Simulation summary

crystal; space group; case; method; distance from the Ni atom to its nearest neighbour, N (charge -2) [Å]; displacement of the Ni atom from the lattice site (charge -2) [Å]; distance from the Ni atom to its nearest neighbour, N (charge -3) [Å]; displacement of the Ni atom from the lattice site (charge -3) [Å]
Al7BN8; Cm; Ni on the Al site (Ni_Al), atomically ordered alloy, substitution at the 4b Wyckoff site, 4 neighbouring N atoms, average site–N distance 1.90 Å; DFT-r2SCAN; 2.00; 0.30; 1.96; 0.60